Calculations on half-Heusler ScAuSn with r2SCAN (remark: signs depend on the cell's orientation) yield a piezoelectric strain coefficient d$_{14}$ of 3.8 pC/N.

With r2SCAN+U and HSE06, we obtain for CoZrSbO$_{6}$ (space group P4$_{2}$nm) (remark: signs depend on the cell's orientation) a piezoelectric strain coefficient d$_{15}$ of -4.4 pC/N, a piezoelectric strain coefficient d$_{31}$ of -1.5 pC/N and a piezoelectric strain coefficient d$_{33}$ of 1.3 pC/N.